Calculated properties

| formula | space group | case | theory | remark | result |
|---|---|---|---|---|---|
| MgHf4N5 | I4/m | (110) surface, 10.0 Å film | HSE06 hybrid DFT | - | density of states within about 0.2 eV of the Fermi level 0.309 states/eV per atom |
| Sc2WRh9 | P4/mmm | - | HSE12s | - | density of states within about 0.4 eV of the Fermi level 0.553 states/eV per atom |
| ordered WS1.5Te0.5 | P3m1 | - | rev-vdW-DF2 | - | calculated gap between filled and empty levels 0.000 eV |
| HfTaNiSi2(010) | C2/m | thickness t = 7.6 Å | DFT (PBEsol) | - | surface energy 2.63 J/m2 |
| Ca5Cu2Cd | Fmmm | Sr dopant on a Ca site (9-fold site), 1/20 substitution | DFT (PBEsol) | - | substitution energy 0.16 eV |
| Pd6SnSb2(10-10) | P-62m | thickness t = 12.9 Å | HSE06 hybrid DFT | - | density of states within about 0.2 eV of the Fermi level 0.300 states/eV per atom |
| TiSn3S2Se6 | P3m1 | Sc dopant on a Ti site, 1/4 substitution | rVV10 | doubtful: the moment doesn't fit the electron count, so bands are partly filled on this k-mesh | net spin moment of the cell 0.581 μB; largest spin moment on one atom 0.050 μB |
| C40 TaSi2 | P6422 | Li substituting for Si, 16.7% Li | MGGAC | - | density of states within about 0.4 eV of the Fermi level 0.435 states/eV per atom |